DFT results

r2SCAN predicts that orthorhombic V2TiReS8 (vanadium titanium rhenium sulfide) [Pmm2] (Pmm2 order with 0% unlike pairs) has a net magnetic moment of 0.17 μB per atom.
r2SCAN+SOC predicts that Fe3Al [I4/mmm] (-3% biaxial strain in the (001) plane) has a net magnetic moment of 1.77 μB per atom. In experiments on unstrained Fe3Al (Fm-3m), the saturation moment per atom is 1.3 μB.